First-principles data

At the PBEsol level, the (100) surface of KAuTe2 (space group P4/mbm) (8.0 Å film) shows an electron affinity (EA) of 4.25 eV.
According to sX-LDA, the (100) surface of Cd2ZnS2Te (space group Imm2) (6.2 Å film) (remark: doubtful: the cells may differ in a second way, such as a distortion that only some of them made, so their differences needn't come from the stated change) has an electron affinity (EA) of 4.00 eV.
At the HSE06 level, Cs2HgF4(001) surface (space group I4/mmm) (t_film = 14.2 Å) shows an electron affinity (EA) of 2.18 eV.
At the LDA level, a two-dimensional (2D) nanosheet of BiSb2GaTe6 (space group P1) (2-layer stack) shows an electron affinity (EA) of 4.84 eV.